Crystal, Symmetry, Method, Result, measured
lithium protactinium oxide Li6PaO6, #166, DFT-HSE06, max. abs. magnetic moment per O atom (within atomic spheres) 0.15 μ_B, -
Cs3Bi2I6Cl3, P-3m1, r²SCAN+rVV10, calculated electronic band gap 2.26 eV, band gap = 2.07 eV
La2Ag3Zn4In, P-4m2, DFT-r2SCAN, average La Bader charge 1.56 e; average Ag Bader charge -0.75 e; average Zn Bader charge -0.17 e; average In Bader charge -0.19 e, -
NaAtO3, #62, DFT-r2SCAN, zz component of the Na electric-field-gradient tensor in its principal axis system -0.95 ×10²¹ V/m²; EFG asymmetry (Na) 0.94; magnitude of C_Q(Na) 2.40 MHz; position of the highest-frequency peak in the sodium NQR spectrum 1.36 MHz; zz component of the At electric-field-gradient tensor in its principal axis system -79.8 ×10²¹ V/m²; EFG asymmetry (At) 0.18, -